When intermetallic RuNi6Pd2 in Immm, No. 71 is calculated with DFT-r2SCAN, the spin polarization around the Fermi energy is -61.53 %.
When Ba3Fe2GeO9 in P-3m1 is calculated with DFT-r2SCAN, the spin polarization around the Fermi energy is 12.12 % and the largest atomic spin magnetic moment is 3.421 Bohr magnetons.
We ran DFT-PBEsol on the vanadium molybdenum oxide V2MoO6 in P-31m, No. 162 (at the lattice parameters of Ta2MoO6) and found that its spin polarization around the Fermi energy is 94.61 % and its largest atomic spin magnetic moment is 1.458 Bohr magnetons.
When the cesium iridium fluoride CsIrF6 in R-3m, No. 166 (uniaxial [0001] strain of +1.5%, laterally clamped) is calculated with DFT-r2SCAN, the spin polarization around the Fermi energy is -100 %, the largest atomic spin magnetic moment is 1.297 Bohr magnetons, the ΔE vs. the undeformed cell is -0.079 meV per atom and the uniaxial stress σ (positive in tension) is 0.482 GPa.
When the barium osmium phosphide Ba2OsP2 in I4/mmm, No. 139 (at 4 GPa) is calculated with rSCAN, the spin polarization around the Fermi energy is -37.28 % and the largest atomic spin magnetic moment is 0.318 Bohr magnetons.
When the barium manganese molybdenum oxide Ba2MnMoO6 in P4/mmm, No. 123 is calculated with DFT-HSE06 (remark: doubtful), the spin polarization around the Fermi energy is 37.34 %.
When MnCu4Al5 in P4/mmm (on the lattice of MnCu4Zn5) is calculated with DFT (LDA) (remark: doubtful), the spin polarization around the Fermi energy is -21.23 %.
We ran DFT-r2SCAN on SrEu4Ag5 in P4/mmm (on the lattice of SrCa4Ag5) and found that its spin polarization around the Fermi energy is 36.01 %, its Hill-averaged shear modulus GH is 19.24 GPa, its isotropic Young's modulus in the Voigt–Reuss–Hill (VRH) scheme is 51.09 GPa, its second-order elastic constant C11 is 65.51 GPa, its second-order elastic constant C12 is 42.71 GPa and its second-order elastic constant C13 is 40.49 GPa.
We ran MS1 on the strontium copper oxide SrCu3O4 in P4/mmm, No. 123 (remark: doubtful) and found that its spin polarization around the Fermi energy is -0.66 %.
We ran DFT-PBEsol on intermetallic Rh4NiCu5 in P3m1, No. 156 and found that its spin polarization around the Fermi energy is -13.42 % and its largest atomic spin magnetic moment is 0.641 Bohr magnetons.
When Mo4GaTe4Se4 in F-43m, No. 216 is calculated with TM (remark: doubtful: the smearing may have much effect on the result), the spin polarization around the Fermi energy is -11.93 % and the largest atomic spin magnetic moment is 0.191 Bohr magnetons.
When the titanium manganese arsenide TiMnAs in P-62m, No. 189 (parallel magnetic moments) is calculated with DFT-PBEsol, the spin polarization around the Fermi energy is 5.26 % and the largest atomic spin magnetic moment is 0.486 Bohr magnetons.